formula & symmetry & system & theory & remark & formation energy [eV] \\
\hline
Sc4As3Se & Cmmm & neutral V_As (site 2 of 2), 32-atom cell, chemical potentials of the pure elements & PET-MAD-S 1.6 (machine-learned potential) & - & 3.94 \\
ZrIr & P21/m & neutral Zr-on-Ir antisite (14-fold site), 32-atom cell, Ir-rich & PBEsol & - & 4.03 \\
Cr4Nb4CN3 & Amm2 & neutral Cr_Nb (next to 5 N), 24-atom cell, chemical potentials of the pure elements & PBEsol & - & 1.89 \\
AgNaC2 & P4/mmm & neutral Ag_Na, 32-atom cell, chemical potentials of the pure elements & PET-OMat-S (machine-learned potential) & - & 2.23 \\
Ti3NTe & Cmcm & neutral Te-on-Ti antisite (site 1 of 2), 30-atom cell, from the pure elements & PBEsol & - & 4.75 \\
AlAgBaH6 & F-43m & neutral V_Ag, 36-atom cell, chemical potentials of the pure elements & r2SCAN & doubtful: it includes the strain energy of another functional's geometry & -0.07 \\
Au2InGa2 & P63/mmc & neutral Ga-on-In antisite, 30-atom cell, from the pure elements & PET-OMAD-S (machine-learned potential) & - & 0.09 \\
W3TaSSe7 & Pm & neutral Se_i, 24-atom cell, chemical potentials of the pure elements & rVV10 & doubtful: the cells may differ in a second way, such as a distortion that only some of them made, so their differences needn't come from the stated change & 2.97 \\
HfTi3CN3 & Amm2 & neutral V_N (next to 1 Hf and 5 Ti), 32-atom cell, chemical potentials of the pure elements & r2SCAN & - & 3.19 \\
Cu5AsSe6 & C2/m & neutral Se vacancy (site 1 of 2), 36-atom cell, from the pure elements & HSE06 & doubtful: it includes the strain energy of another functional's geometry & -0.04 \\
TiMo2Se6 & P3m1 & neutral Mo vacancy (site 1 of 2), 36-atom cell, from the pure elements & rVV10 & - & 4.55 \\
Ge4SSeTe2 & R3m & neutral Se vacancy, 32-atom cell, from the pure elements & MS1 & doubtful: it includes the strain energy of another functional's geometry & 1.49 \\